According to r²SCAN, Y4Na5Si4O16F [I-4] has a mean phonon frequency (Na) of 171 cm-1, a mean phonon frequency (Y) of 195 cm-1, a mean phonon frequency (Si) of 600 cm-1, a mean phonon frequency (O) of 467 cm-1 and a mean phonon frequency (F) of 262 cm-1.